PET-OMat-S (machine-learned potential) run on tetragonal Fe2CoB2 (P4/mbm, #127) (remark: without LO-TO splitting) finished: top optical phonon = 706 cm-1
hybrid DFT (HSE06) run on orthorhombic In2GaP3 (Pmn2_1, #31), neutral vacancy on the Ga sublattice (V_Ga), 24-atom cell, chemical potentials of the pure elements (remark: doubtful: it includes the strain energy of another functional's geometry) finished: defect formation energy = 4.28 eV